First-principles data

- product complex of the gas-phase ligand exchange Al(CH3CH(CH3)O)(CH3)2 + Ga(CH3)3 → Al(CH3)3 + Ga(CH3CH(CH3)O)(CH3)2, 2S+1 = 1: ωB97X-D3(BJ) distance between the Al and O atoms whose bond is broken in the reaction 1.82 Å, Mayer bond order of the Al–O bond broken in the reaction 0.69, distance between the Ga and C atoms whose bond is broken in the reaction 2.16 Å, Mayer bond order of the Ga–C bond broken in the reaction 0.59, Al–C distance (bond formed in the reaction) 2.16 Å, bond order (Mayer) of the Al–C bond formed on going from reactants to products 0.56